First-principles data

Compound, Space group, System, Method, Result
Hf5IrGa2, Fmmm, "neutral Ir-on-Ga antisite, 32-atom cell", DFT-PBEsol, electronic density of states near the Fermi level (within about 0.4 eV) 0.976 states/eV per atom
A15 Cr3Ge, -, -, DFT-PBEsol, formation energy -0.17 eV atom⁻¹